r²SCAN run on Al2ScYN4 (Pmmm, orthorhombic) finished: average electron effective mass = 0.29 mₑ
HSE06@PBE run on AgBP2S6 (C2, monoclinic), isolated sheet, layer count 2 finished: electron affinity χ = 4.21 eV
GGA-PBE run on Si5Ge3 (P-43m, cubic) finished: highest Γ-point phonon frequency of the simulation cell = 451.0 cm⁻¹
PBEsol+D3 run on zincblende BiTl, (110) facet, 19.4 Å thick film (remark: doubtful: the cells may differ in a second way, such as a distortion that only some of them made, so their differences needn't come from the stated change) finished: near-Fermi-level density of states (DOS, window half-width ≈ 0.2 eV) = 0.191 states/eV per atom
BLYP run on lutetium monosulfide (P63/mmc, hexagonal), (10-10) facet, 15.7 Å thick film (remark: doubtful: it includes the strain energy of another functional's geometry) finished: specific surface energy = 0.62 J/m^2
GGA-PBEsol run on Co2Pd (P-3m1), (11-20) surface, 3.8 Å film (remark: doubtful: it includes the strain energy of another functional's geometry) finished: specific surface energy = 2.30 J/m^2
GGA-PBEsol run on Ba2S3 (I41md), (110) surface, 4.2 Å film finished: specific surface energy = 0.39 J/m^2
GGA-PBE run on In5As3Sb2 (Cm) finished: average distance from In to its 4 nearest neighbors = 2.759 Å
WC run on HfZrO4 (I41/a), neutral Zr vacancy, 24-atom cell, from the pure elements (remark: doubtful: it includes the strain energy of another functional's geometry) finished: formation enthalpy = 16.70 eV
revPBE run on WZ aluminum arsenide, (10-10) facet, 10.4 Å thick film finished: electron affinity χ = 3.55 eV [experimental value: AlAs (F-43m): electron affinity = 3.5 eV (approximate value)]
rSCAN run on Ga2TeSe (P3m1, trigonal), neutral antisite Ga on the Te sublattice (site 2 of 2), pure-element reservoirs, 32-atom supercell (remark: doubtful: it includes the strain energy of another functional's geometry) finished: formation enthalpy = 2.63 eV
PET-OMat-S (machine-learned potential) run on NbTiO4 (I-4m2, tetragonal), (100) facet, 7.8 Å thick film finished: specific surface energy = 0.60 J/m^2
GGA-PBEsol run on GaAlTa3Sc3N2 (Amm2, orthorhombic) finished: near-Fermi-level density of states (DOS, window half-width ≈ 0.4 eV) = 0.529 states/eV per atom, formation energy referenced to the Amm2 phases of Sc3Ta3Al2N2 and Sc3Ta3Ga2N2 = 15.06 meV per atom
GGA-PBEsol run on PdNiSi2 (Pmn21), (100) surface, 10.2 Å film finished: E_vac − EF = 4.76 eV
DFT-LDA run on Mo2WNb (Cmm2, orthorhombic) finished: theoretical energy band gap = 0.00 eV
GGA-PBEsol run on 3R-copper indium oxide, (10-10) facet, 4.8 Å thick film finished: specific surface energy = 1.45 J/m^2